First-principles data

tetragonal hafnium germanate in P-4m2, at 3 gigapascals
functional: DFT (PBE)
lowest optical-branch frequency at the BZ center (negative for an imaginary mode): -45.62 cm^-1

wurtzite ZnS in P63mc, +0.8% uniaxial strain along [11-20]
functional: PET-OMAD-S (machine-learned potential)
lowest optical-branch frequency at the BZ center (negative for an imaginary mode): 70.57 cm^-1